Computed values

Calculations on P21/c ZrO2 with 6.25% of the cations replaced by Ba and 12.5% by Ta (0 GPa, Zr26Ta4Ba2O64 quasirandom supercell, single configuration) with PBEsol (remark: not checked against measurements) yield an average ion-clamped dielectric constant ε∞ of 5.38.

With LDA, we obtain for the polar Pca2₁ phase of HfO2 with 9.38 cat.% La and 9.38 cat.% V (0 GPa, Hf26La3V3O64 quasirandom supercell, single configuration) (remark: not checked against measurements) an average ion-clamped dielectric constant ε∞ of 5.53.